Task: estimate the HSE06, on the structure from r2SCAN, of the electrons alone, at long wavelengths result for GdBiFe2O6 (Pmc21).
Answer: birefringence in HSE06 0.045 and refractive index in HSE06 2.439